{"compound": "monoclinic MgAg2SiS4", "space_group": "Pc", "method": "r2SCAN+rVV10", "frequency of the lowest Γ-point optical mode [1/cm]": 32, "wavenumber of the highest vibrational mode at the Brillouin zone center with TO–LO splitting [1/cm]": 545, "highest principal value of the static permittivity tensor ε(0)": 7.64}
{"compound": "hexagonal AuLuS2", "space_group": "P63/mmc", "method": "r2SCAN", "formation energy from the elements [eV per atom]": -1.46}
{"compound": "YPdZn", "space_group": "P-62m", "method": "phonons alone in r2SCAN, at 300 K", "conduction-electron mean free path at 300 K calculated with r2SCAN plus any correction for spin-orbit interaction [nm]": 3.2, "r2SCAN electron-phonon resistivity at 300 K, SOC-corrected where applicable [μΩ cm]": 56.41}
{"compound": "V3MoO6", "space_group": "R32", "method": "r2SCAN", "bulk elastic modulus [GPa]": 218}
{"compound": "antiperovskite InLa3N", "method": "phonons alone in r2SCAN, at 300 K", "electron mean free path λ (300 K) [nm]": 6.7, "intrinsic (phonon-limited) resistivity ρ at 300 K [μΩ cm]": 39.66}
{"compound": "monoclinic Nb2Ta2Ti", "space_group": "C2/m", "method": "PBEsol", "logarithmic average frequency of the Eliashberg function α²F(ω) with spin-orbit effects [meV]": 14.3, "London penetration depth λL in the clean limit, including SOC [nm]": 56, "intrinsic coherence length ξ0 (SOC included) [nm]": 9.0, "spread of SC gap Δ(k) over the FS (w/ SOC) [%]": 18, "λ⟨ω²⟩ with SOC [meV²]": 388}
{"compound": "delafossite CuGaO2", "space_group": "R-3m", "method": "r2SCAN+U", "G-modulus [GPa]": 63, "elastic modulus (E) [GPa]": 168}
{"compound": "monoclinic InMg2PN4", "space_group": "Pc", "method": "HSE06+D3", "theoretical Eg^dir [eV]": 3.98, "D_calc [g/cm³]": 4.48, "decomposition energy ΔEd (compound minus competing phases) [meV atom⁻¹]": 17}
{"compound": "cubic Rh3ZrB", "space_group": "Pm-3m", "method": "r2SCAN", "G-modulus [GPa]": 106, "elastic modulus (E) [GPa]": 276}
{"compound": "clinopyroxene MgGeO3", "space_group": "C2/c", "method": "r2SCAN+rVV10", "net spin moment [μB per atom]": 0.00}
{"compound": "normal spinel Al2MgO4", "system": "(100) surface", "method": "r2SCAN+rVV10", "specific surface energy [J m-2]": 1.59, "experimental value": "Al2MgO4 (spinel, Fd-3m): mean surface energy = 1.8 J/m² (surface enthalpy, derived indirectly, oxide melt solution calorimetry)"}
{"compound": "orthorhombic ZrCa2O4", "space_group": "Pbam", "method": "r2SCAN", "percentage of the positive CTE contribution offset by negative-Grüneisen modes at 300 K (r2SCAN) [%]": 0.00, "mean linear thermal expansion coefficient at 300 K within the full quasi-harmonic approximation (r2SCAN) [ppm/°C]": 10.9}
{"compound": "orthorhombic BaGeO3", "system": "temperature: 300", "method": "Boltzmann equation in the hybrid HSE06", "direction-averaged lattice thermal conductivity κ_lat at 300 K from the HSE06 phonon BTE [W/m·K]": 1.27, "min. principal κL (300 K, BTE, HSE06) [W/m·K]": 1.02, "lattice thermal conductivity anisotropy ratio κ_max/κ_min at 300 K (BTE, HSE06)": 1.52, "phonon ⟨Γ/ω⟩ at 300 K (HSE06, BTE) [%]": 4.97, "coherence (tunnelling) conductivity normalised to total κL at 300 K (HSE06 + BTE) [%]": 21.97}
{"compound": "tetragonal SnBeP2", "space_group": "I-42d", "method": "strained cells' levels (r2SCAN, without spin-orbit coupling)", "deformation potential Ξ of the conduction band [eV]": 2.0}
{"compound": "monoclinic TaCuO3", "space_group": "C2/m", "method": "r2SCAN", "D_calc [g/cm³]": 7.08, "decomposition energy ΔEd (compound minus competing phases) [meV atom⁻¹]": 42, "energy of cohesion [eV per atom]": 6.32}
{"compound": "orthorhombic Co5Ti", "space_group": "Cmmm", "method": "r2SCAN", "largest atom-resolved magnetic moment [μB]": 1.80, "magnetization [T]": 1.17, "absolute DOS spin polarization at EF [%]": 49, "energy gain of the FM state over the most stable alternative spin configuration [meV per magnetic atom]": 135}
{"compound": "monoclinic Nb2Se", "space_group": "C2/m", "method": "r2SCAN+rVV10", "formation energy from the elements [eV per atom]": -0.64}
{"compound": "Ho5Ni2Te2", "space_group": "Cmcm", "system": "no spin", "method": "HSE06", "formation energy from the elements [eV per atom]": -0.78}
{"compound": "orthorhombic NaNdC2O6", "space_group": "Pmc21", "method": "HSE06", "remark": "4f levels left out", "theoretical energy band gap [eV]": 6.68}
{"compound": "tetragonal In4TiMg2", "space_group": "I4/mmm", "method": "r2SCAN", "λep⟨(ħω)²⟩ in r²SCAN, including any correction for spin–orbit coupling [meV²]": 74, "logarithmic moment ω_log of the Eliashberg spectral function at the r2SCAN level, after any spin-orbit correction [meV]": 11.4}
{"compound": "tetragonal AgLaCa2F8", "space_group": "I4/mmm", "method": "HSE06", "theoretical energy band gap [eV]": 5.56}
{"compound": "Zr2PtSi2", "space_group": "Immm", "method": "r2SCAN, from the optical spectrum", "free-carrier plasma frequency ωp [eV]": 4.27}
{"compound": "orthorhombic Al2Y2LiO5S2", "space_group": "Immm", "method": "r2SCAN", "V/N [Å³ per atom]": 13.1}
{"compound": "monoclinic GeAsTe3", "space_group": "P21/m", "method": "r2SCAN+rVV10", "remark": "without scattering by electrons; metallic, and in good metals electrons carry most of the heat; the lattice part leaves out scattering by electrons, so may be too high", "electronic part of the thermal conductivity (WF law, r2SCAN, 300 K) [W/m·K]": 5.20, "κL along a at 300 K (BTE, r2SCAN) [W/m·K]": 0.45, "component of the lattice thermal conductivity tensor along b at 300 K (DFT-r2SCAN, BTE) [W/m·K]": 1.10, "κL along c at 300 K (r2SCAN-BTE) [W/m·K]": 0.66, "r2SCAN-BTE orientationally averaged lattice thermal conductivity at 300 K in the isotopically pure limit [W/m·K]": 0.78, "highest principal lattice thermal conductivity (LTC) at 300 K from an r2SCAN phonon BTE calculation [W/m·K]": 1.10}
{"compound": "triclinic NiNa3O3", "space_group": "P-1", "system": "temperature: 300", "method": "HSE06", "τ_4ph⁻¹/τ_tot⁻¹ for heat-carrying phonons at T = 300 K (HSE06, Boltzmann equation) [%]": 12.8, "phonon mean free path at which the normalized cumulative κL reaches 0.5 (BTE with HSE06, T = 300 K) [nm]": 12.9}
{"compound": "orthorhombic TcMg3N4", "space_group": "Pmn21", "method": "r2SCAN", "G-modulus [GPa]": 53, "elastic modulus (E) [GPa]": 140}
{"compound": "orthorhombic GaPd2Y", "space_group": "Pnma", "method": "r2SCAN", "formation energy from the elements [eV per atom]": -0.92}
{"compound": "tetragonal Pt7MnGe2", "space_group": "I4/mmm", "method": "r2SCAN", "bulk elastic modulus [GPa]": 207}
{"compound": "monoclinic Y7LaO12", "space_group": "C2/c", "method": "HSE06", "theoretical Eg^dir [eV]": 5.64, "D_calc [g/cm³]": 5.20, "decomposition energy ΔEd (compound minus competing phases) [meV atom⁻¹]": 13}
{"compound": "cubic ordered PdIn0.5Al0.5", "space_group": "Fm-3m", "method": "r2SCAN", "width of the transparency window above the lowest plasmon [eV]": 0.00, "width of the spectral range with hyperbolic behavior [eV]": 0.00, "chroma in the L*a*b* color space": 36, "L* colour parameter": 67.1, "a* value": 36, "CIELAB yellow-blue coordinate b*": 1}
{"compound": "orthorhombic Mo2LiO4", "space_group": "Imma", "method": "HSE06, on the structure from r2SCAN+U, of the electrons alone, at long wavelengths", "real part of the refractive index": 2.463, "Δn": 0.170}
{"compound": "orthorhombic CdHgPCl", "space_group": "Pna21", "system": "(010) surface", "method": "r2SCAN+rVV10", "specific surface energy [J m-2]": 0.34}